Calculated properties

1. wurtzite AlN, calcium incorporated on the aluminum sublattice (CaAl): r2SCAN (+1/0) thermodynamic transition level above the valence band edge 0.04 eV, (0/-1) thermodynamic transition level above the valence band edge 0.59 eV
2. BiSiTe3 in R-3, silicon monovacancy (VSi): r2SCAN+rVV10 with HSE06 band edges (remark: further charges may be stable) (+1/0) thermodynamic transition level above the valence band edge 0.06 eV, (+1/0) thermodynamic transition level below the conduction band edge 1.17 eV, (0/-2) thermodynamic transition level above the valence band edge 0.20 eV, (0/-2) thermodynamic transition level below the conduction band edge 1.04 eV, (-2/-3) thermodynamic transition level above the valence band edge 1.05 eV, (-2/-3) thermodynamic transition level below the conduction band edge 0.19 eV
3. α-Al2O3 in R-3c, Cl on O's site next to interstitial H: r2SCAN (remark: a lower state of Cl_O–H_i(+3) may be missing) (+3/+2) thermodynamic transition level above the valence band edge -0.25 eV
4. diamond cubic Si, complex formed by a substitutional germanium impurity and a substitutional indium impurity (GeSi–InSi): HSE06 (remark: Ge_Si–In_Si(0) may not be converged) (0/-1) thermodynamic transition level above the valence band edge 0.22 eV, (0/-1) thermodynamic transition level below the conduction band edge 0.93 eV